Within r2SCAN molecular dynamics, one impact of a neutral 5 eV F atom on adsorbate-free W(110) (incident perpendicular to a 0 K slab, targeted 0.1 Å from the uppermost W atom, undeflected path passing 0.10 Å from a top W atom and 1.48 Å from one 2.1 Å below the top, depths positive below and negative above the uppermost host atom) (remark: the total energy wasn't well conserved; one trajectory, not a mean) is found to have an Ek(slab) after 1.1 fs of 0.00 eV, an Ek(slab) after 8.3 fs of 0.01 eV, an Ek(slab) after 14.9 fs of 0.05 eV, an Ek(slab) after 21.4 fs of 0.30 eV, an Ek(slab) after 26.1 fs of 1.72 eV and an Ek(slab) after 33.5 fs of 1.59 eV. Within r2SCAN molecular dynamics, one impact of a neutral 25 eV Ar atom on clean (1̄11) surface of monoclinic HfO₂ (incident along the normal, aimed at a point 0.1 Å from the middle of the widest gap between the top atoms, on a line that passes 0.30 Å from O 2.0 Å below the top and 1.78 Å from Hf 1.5 Å below the top, slab at 0 K, depths below the host's highest atom, negative above it) (remark: one trajectory, not a mean) is found to have an Ek(slab) after 35.3 fs of 4.79 eV, an Ek(slab) after 55.5 fs of 9.00 eV, an Ek(slab) after 68 fs of 7.80 eV, an Ek(slab) after 80.2 fs of 5.90 eV, an Ek(slab) after 102.2 fs of 5.50 eV and an Ek(slab) after 113 fs of 5.62 eV. One impact of a neutral 12 eV H atom on p(2×2) asymmetric-dimer model of clean Si(100) (incident along the normal, aimed at a point 0.1 Å from the middle of the widest gap between the top atoms, on a line that passes 2.00 Å from Si 1.4 Å below the top and 0.10 Å from Si 2.7 Å below the top, slab at 0 K, depths below the host's highest atom, negative above it) was studied in r2SCAN molecular dynamics (remark: one trajectory, not a mean), where its Ek(slab) after 7.9 fs equals 1.69 eV, its Ek(slab) after 9.2 fs equals 1.72 eV, its Ek(slab) after 12 fs equals 1.56 eV, its Ek(slab) after 13.4 fs equals 1.45 eV, its Ek(slab) after 14.8 fs equals 1.33 eV and its Ek(slab) after 17.7 fs equals 1.07 eV. One impact of a neutral 6.8 eV Xe atom on adsorbate-free Pt(111) (45° off normal, 0 K slab, initial line of flight 1.61 and 1.20 Å from two Pt atoms of the top layer, depth z positive into the slab from the outermost host atom) was studied in r2SCAN molecular dynamics (remark: one trajectory, not a mean), where its Ek(slab) after 1.3 fs equals 0.00 eV, its Ek(slab) after 24 fs equals 0.00 eV, its Ek(slab) after 44.4 fs equals 0.00 eV, its Ek(slab) after 64.8 fs equals 0.00 eV, its Ek(slab) after 85.6 fs equals 0.02 eV and its Ek(slab) after 103.6 fs equals 0.20 eV.